First-principles data

| compound | symmetry | method | ωp [eV] | square root of the mean-square Fermi velocity [×10⁵ m/s] | ρ·λ [×10⁻¹⁶ Ω m²] | lowest free-carrier plasma energy [eV] | ωp,max [eV] | ρ0λ along the best axis [×10⁻¹⁶ Ω m²] |
|---|---|---|---|---|---|---|---|---|
| Sc3Pt2Ga4 | C2/m | r²SCAN | 3.25 | 4.96 | 24.2 | 2.87 | 3.52 | 20.4 |